Calculated properties

Within optB88-vdW//rev-vdW-DF2, the reaction Ru(Me-amd)2(CO)2* → Ru(Me-amd)2(CO)* + CO* on Ru(0001) precovered with 5.0 O per nm² (1.59 nm² cell, Me-amd: N,N'-dimethylacetamidinate) (remark: the same calculation in rev-vdW-DF2 missed its lab check on clean surfaces' barriers; the clean surface was searched harder than the layer) is found to have a transition-state energy relative to that on the clean surface, both referenced to the gas phase of 1.08 eV.
Within rev-vdW-DF2, the Langmuir–Hinshelwood step MoCl4* + H* → MoCl3* + HCl* on the (321) surface of Mo precovered with 10.8 H per nm² (simulation cell of 1.11 nm² in the surface plane) (remark: this method missed its lab check on clean surfaces' barriers; the layer rearranges into a higher form than its reference, and a lower one may exist; only an estimate, as no saddle converged; the clean surface's value is doubtful) is found to have a transition-state energy relative to that on the clean surface, both referenced to the gas phase of 0.72 eV.
RhCl3* → RhCl2* + Cl* on Rh(111) precovered with 9.9 O/nm² (simulation cell of 1.01 nm² in the surface plane) was studied in rev-vdW-DF2 (remark: this method missed its lab check on clean surfaces' barriers; the layer rearranges into a higher form than its reference, and a lower one may exist; the search may have missed a lower arrangement of the layer; the clean surface's value is doubtful), where its transition-state energy relative to that on the clean surface, both referenced to the gas phase equals 2.71 eV.
Within r²SCAN+rVV10//rev-vdW-DF2, CH3OH* decomposition to CH3O* + H* over Ir(211) in the presence of coadsorbed ethylcyclopentadienyl (EtCp) at 1.6 nm⁻² (simulation cell of 1.82 nm² in the surface plane) (remark: the same calculation in rev-vdW-DF2 missed its lab check on clean surfaces' barriers; the clean surface's cell may differ in width) is found to have a transition-state energy relative to that on the clean surface, both referenced to the gas phase of -0.01 eV.
the surface reaction Ni(CH2CHCH2)2* → Ni(CH2CHCH2)(CH2CHCH)* + H* on nickel-terminated δ-Ni2Si(100) (axes b < a < c) precovered with 5.7 chlorine atoms/nm² (simulation cell of 1.05 nm² in the surface plane) was studied in optB88-vdW//rev-vdW-DF2 (remark: the same calculation in rev-vdW-DF2 missed its lab check on clean surfaces' barriers; it binds differently on the clean surface), where its transition-state energy relative to that on the clean surface, both referenced to the gas phase equals 1.51 eV.